Q: What does ωB97X-D3(BJ) give for the first-order saddle point on the gas-phase protolysis pathway from B(CH3)2(OCH3) + CH3OH to B(CH3)(OCH3)2 + CH4 (on the singlet surface)?
A: The incipient H–C bond distance is 1.41 Å and the forming-bond H-C Mayer BO is 0.41.